Calculated properties

| compound | case | functional | remark | result |
|---|---|---|---|---|
| pristine β-Si3N4(10-10) | N atom (bonded to 3 H, and to Si of the surface) of intact adsorbed NH3, coverage 0.76 per nm² | HSE06 ΔSCF on r²SCAN+rVV10 geometries | not checked against measurements | N 1s XPS peak shift in binding energy, referenced to N with 3 bonded H neighbours in NH3 vapour 3.56 eV |
| amorphous 4:1:1 indium-gallium-zinc oxide | O atom (bonded to 2 In and 1 Zn; 2.61 Å from the defect) at interstitial H (charge -1; as H on metal; nearest metals Zn at 1.7 Å, In at 1.9 Å, In at 3.1 Å, Zn at 3.2 Å and In at 3.2 Å) | DFT (r2SCAN) | such values missed their lab check; a learned potential made the glass; usually not the lowest form at this charge | ¹⁷O quadrupolar coupling constant C_Q 5.87 MHz; asymmetry parameter of the nuclear quadrupole interaction 0.56 |